DFT results

BiSbTe₃ [P2/m], lanthanum replacing antimony, an ordered alloy; HSE06; minimum La–Te interatomic distance in charge state 0 3.20 Å; off-centre displacement of the La atom at charge 0 0.04 Å